{"formula": "Ni3SnIn2", "sg": "P-6m2", "xc": "MACE-MPA-0 (machine-learned potential)", "C44 [GPa]": 44.10, "Poisson's ratio from the Hill-averaged bulk and shear moduli": 0.281, "isotropic aggregate VP [km s⁻¹]": 4.392, "transverse acoustic velocity vT in polycrystalline form [km s⁻¹]": 2.425, "θD from elastic constants [K]": 309.7}
{"formula": "MgZnO2", "sg": "P-6m2", "case": "+2% uniaxial strain along [1-100], other dimensions held", "xc": "GGA-PBEsol", "softest optical mode frequency at q = 0 (negative if unstable) [cm-1]": 193.6}